DFT results

r²SCAN run on amorphous In-Ga-Zn oxide (In:Ga:Zn = 1:3:2), Ga atom (neighbours O at 1.81, 1.84, 1.86 and 1.87 Å; nearest metal Ga at 3.11 Å; 4.71 Å from the defect) at an O vacancy holding one H (charge 0; as H on metal; the missing O was bonded to 2 Ga and 1 Zn; nearest metals Ga at 1.6 Å, Ga at 1.9 Å, Zn at 2.2 Å, Ga at 3.2 Å and Ga at 3.3 Å) (remark: not checked against measurements; a learned potential made the glass; this method's Ga and In couplings were 30 to 70% too small in two measured radicals; the isotropic part lacks core polarization; this form is never the stable one in HSE06) finished: isotropic ⁶⁹Ga hyperfine coupling = 49.6 MHz, principal ⁶⁹Ga hyperfine value (smallest in size) = 47.1 MHz, principal ⁶⁹Ga hyperfine value (middle in size) = 47.7 MHz, principal ⁶⁹Ga hyperfine value (largest in size) = 54.0 MHz
LAK on r2SCAN geometries run on amorphous GaZnO_x (Ga/Zn = 2/1), Ga atom (neighbours O at 1.81, 1.83 and 1.90 Å; nearest metal Ga at 3.06 Å; 2.05 Å from the defect) with the most spin in its sphere at an O vacancy holding one H (charge 0; as H on metal; the missing O was bonded to 3 Ga; nearest metals Ga at 1.6 Å, Ga at 2.1 Å, Ga at 2.1 Å, Zn at 3.4 Å and Ga at 3.5 Å) (remark: not checked against measurements; a learned potential made the glass; the isotropic part lacks core polarization; this form is never the stable one in HSE06) finished: isotropic ⁶⁹Ga hyperfine coupling = 1085 MHz, principal ⁶⁹Ga hyperfine value (smallest in size) = 1029 MHz, principal ⁶⁹Ga hyperfine value (middle in size) = 1031 MHz, principal ⁶⁹Ga hyperfine value (largest in size) = 1196 MHz
LAK on r2SCAN geometries run on non-crystalline In–Ga–Zn oxide with [In]:[Ga]:[Zn] = 2:1:3, Ga atom (neighbours O at 1.81, 1.84 and 1.86 Å; nearest metal Zn at 2.86 Å; 3.67 Å from the defect) with the most spin in its sphere at an O vacancy holding one H (charge 0; as H on metal; the missing O was bonded to 1 In and 3 Zn; nearest metals Zn at 1.9 Å, Zn at 2.2 Å, In at 2.2 Å, Zn at 2.4 Å and Zn at 3.2 Å) (remark: not checked against measurements; a learned potential made the glass; it may ionize in a larger cell; the isotropic part lacks core polarization; this form is never the stable one in HSE06) finished: isotropic ⁶⁹Ga hyperfine coupling = 1620 MHz, principal ⁶⁹Ga hyperfine value (smallest in size) = 1550 MHz, principal ⁶⁹Ga hyperfine value (middle in size) = 1554 MHz, principal ⁶⁹Ga hyperfine value (largest in size) = 1756 MHz
HSE06 on r2SCAN geometries run on Ga₂O₃ in the amorphous phase, Ga atom (neighbours O at 1.82, 1.85, 1.88 and 1.88 Å; nearest metal Ga at 2.87 Å; 4.81 Å from the defect) at interstitial H (charge 0; as a hydroxyl; nearest metals Ga at 2.1 Å, Ga at 2.4 Å, Ga at 2.6 Å, Ga at 2.9 Å and Ga at 3.4 Å) (remark: not checked against measurements; a learned potential made the glass; this method's Ga and In couplings were 30 to 70% too small in two measured radicals; the isotropic part lacks core polarization; this form is never the stable one in HSE06) finished: isotropic ⁶⁹Ga hyperfine coupling = 39.1 MHz, principal ⁶⁹Ga hyperfine value (smallest in size) = 36.0 MHz, principal ⁶⁹Ga hyperfine value (middle in size) = 36.2 MHz, principal ⁶⁹Ga hyperfine value (largest in size) = 45.1 MHz